Within LAK on r²SCAN geometries, a Zn atom (bonded to 4 O; 3.94 Å from the defect) at an O vacancy with one H 4.0 Å away (charge -1; as H on metal; the missing O was bonded to 2 In and 2 Zn; the metals nearest to the vacant site are Ga at 1.6 Å, In at 1.6 Å, Zn at 2.1 Å, Ga at 3.2 Å and Zn at 3.4 Å) in In-Ga-Zn oxide (amorphous, 3:1:1 metal atomic ratio) (remark: such values missed their lab check; a learned potential made the glass; it may ionize in a larger cell; metals trap two of the electrons, and in HSE06 such forms are almost never as stable as charge +1; the sign means little, as η is near 1) is found to have a ⁶⁷Zn quadrupolar coupling constant C_Q of -12.7 MHz.

Within r2SCAN meta-GGA, a Ga atom (bonded to 4 O; 3.79 Å from the defect) at an O vacancy with one H 4.0 Å away (charge -1; as H on metal; the missing O was bonded to 1 In, 1 Ga and 1 Zn; the metals nearest to the vacant site are Ga at 1.4 Å, In at 1.7 Å, Zn at 2.2 Å, Zn at 3.3 Å and In at 3.5 Å) in amorphous InGaZnO4 (remark: not checked against measurements; a learned potential made the glass; metals trap two of the electrons, and in HSE06 such forms are almost never as stable as charge +1; without the cell's charged background, about 0.2 eV higher per unit of positive charge; with the core hole its sign may differ) is found to have an initial-state contribution to the Ga 1s binding energy shift from the average over Ga atoms in the defect-free film of -0.32 eV and an initial-state Ga 1s core-level binding energy shift relative to the same atom in the defect-free structure of -0.29 eV.

the reaction Ru(CH2CHCHCH2)(PhEt)* → Ru(PhEt)* + CH2CHCHCH2* on Ru(0001) precovered with 1.3 PhEt per nm² (1.59 nm² cell, PhEt: ethylbenzene) was studied in harmonic transition-state theory on RPBE//rev-vdW-DF2 (remark: the barrier may be far too high, as the path may not begin at the reactant's lowest pose; DFT didn't follow the whole path; may be too fast, as any rise to the separated fragments isn't counted), where its log₁₀ of the reaction probability per gas-surface collision at 300 °C, without blocking by the layer equals -20.3.

A Ga atom (bonded to 4 O; 3.01 Å from the defect) at interstitial H (charge -1; as H on metal; nearest metals Ga at 1.6 Å, Ga at 2.0 Å, Ga at 2.9 Å, Ga at 3.0 Å and In at 3.1 Å) in amorphous In-Ga-O with In:Ga = 1:2 was studied in r2SCAN meta-GGA (remark: not checked against measurements; a learned potential made the glass; usually not the lowest form at this charge; without the cell's charged background, about 0.2 eV higher per unit of positive charge; with the core hole its sign may differ), where its initial-state contribution to the Ga 1s binding energy shift from the average over Ga atoms in the defect-free film equals -0.66 eV and its initial-state Ga 1s core-level binding energy shift relative to the same atom in the defect-free structure equals -0.01 eV.

Within PBEsol + SOC + Landauer transport, the (20-21)[1-210] symmetric tilt grain boundary in hcp Hf (remark: the same calculation in r2SCAN missed its lab check) is found to have an AR of 1.94 fΩ m², a mean reflection coefficient for electrons of 49.5 % and a conductance per area from the Landauer formula of 0.2550 ×10¹⁵ S/m².

Within r2SCAN meta-GGA, an O atom (bonded to 2 In and 1 Ga; 2.93 Å from the defect) at an O vacancy holding one H (charge -1; as H on metal; the missing O was bonded to 2 In and 2 Ga; nearest metals In at 1.9 Å, Ga at 1.9 Å, Ga at 2.1 Å, In at 2.6 Å and Ga at 3.5 Å) in amorphous In-Ga-O with In:Ga = 2:1 (remark: such values missed their lab check; a learned potential made the glass; metals trap two of the electrons, and in HSE06 such forms are almost never as stable as charge +1) is found to have a ¹⁷O QCC (C_Q) of 4.72 MHz and an electric field gradient asymmetry parameter of 0.18.

An ordered monolayer of the alcohol C10H5F17O (R-OH → RO* + H*, R = 1H,1H,2H,2H-perfluorodecyl, H* on a surface anion) on bare tetragonal SrTiO3(001), SrO-ended (molecular coverage 2.2 nm⁻², 2 per periodic cell) was studied in optB88-vdW on rev-vdW-DF2 geometries (remark: not checked against measurements), where its energy change per molecule on reaction of the gas with the uncoated surface (negative if energy is released) equals -2.64 eV.

Within r²SCAN ΔSCF on r²SCAN+rVV10 geometries, a C atom (in C5H5Mg; bonded to H, 2 C and Mg; one of 5 alike) of the adsorbed product of the step O-H* + MgCp2 → O-Mg(C5H5)* + CpH on OH-terminated bixbyite In2O3(111) with a bridging OH density of 3.4 nm⁻² (at a coverage of 0.56/nm²) (remark: its lab check passed, but had no case like this; the product may have lower forms) is found to have a C 1s binding energy (referenced to the vacuum level of the adsorbate-free surface, calibrated to one measured line) of 288.52 eV.

Within r²SCAN+rVV10, polar orthorhombic (Pca21) ZrO2 with Ba on 6.25% of the cation sites and Ta on 12.5% of the cation sites (stress-free, one quasi-random Zr26Ta4Ba2O64 cell, single domain, axis 1 the long one and 3 along the polarization as counted from fluorite) is found to have an e33^clamped-ion of 0.63 C m⁻², an internal-strain contribution to the piezoelectric constant e33 of -2.25 C m⁻² and a clamped-ion elastic stiffness C33 of 406 GPa.

Within HSE06 on r²SCAN geometries, an O atom (bonded to 2 In and 1 Zn; 3.20 Å from the defect) at two interstitial H from a split H2 (charge 0; as one H on metal and a hydroxyl; the metals nearest to either H are Zn at 1.7 Å, In at 2.1 Å, In at 2.6 Å, In at 2.8 Å and In at 2.9 Å) in amorphous In-Zn oxide (In:Zn = 2:1) (remark: such values missed their lab check; a learned potential made the glass) is found to have a ¹⁷O QCC (C_Q) of 5.79 MHz.

(B, Gd) co-doped layered hexagonal AlN with 4.17% B and 4.17% Gd on the cation sites, layers held flat (relaxed lattice parameters and positions (zero stress), one Al44B2Gd2N48 SQS, no configurational averaging) was studied in HSE06 on r²SCAN+rVV10 geometries (remark: not checked against measurements; 4f levels left out), where its valence band top measured from that of the wurtzite phase, using anion alignment equals 1.28 eV and its ΔCBM vs. wurtzite, anion alignment equals -0.05 eV.

Mo substituting for Si at the 30° Shockley partial in Si in Fd-3m (Burgers vector 1/6⟨112⟩, line along ⟨110⟩, glide plane (111), core structure: glide set, with its core atoms paired along the line, one defect per 15.4 Å of line) was studied in r2SCAN meta-GGA (remark: this method missed its lab check), where its defect–dislocation binding energy for q = 0, positive for attraction equals 0.45 eV and its defect–dislocation binding energy for q = -1, positive for attraction equals 0.78 eV.